{"formula": "(2×1) Si(100) with H on every dimer atom, one each", "case": "etch step (*Si)2(*SiH)SiH + HF(g) → (*Si)(*SiH)SiHF + *SiH (HF breaking the Si-Si back bond), simulation cell with a 1.18 nm² cross-section parallel to the surface", "xc": "transition-state theory on HSE06-D3(BJ)//r2SCAN+rVV10", "remark": "r2SCAN+rVV10 missed its lab check on barriers", "log10 of the reaction rate per free site (s⁻¹) from the gas at 1 Torr and 25 °C": -23.0, "log10 of the reaction rate per free site (s⁻¹) from the gas at 1 Torr and 250 °C": -11.7, "log10 of the reaction rate per free site (s⁻¹) from the gas at 1 Torr and 600 °C": -5.5, "log10 k (k in s⁻¹) at 25 °C, starting from the adsorbed state": -16.6, "log10 k (k in s⁻¹) at 250 °C, starting from the adsorbed state": -4.3}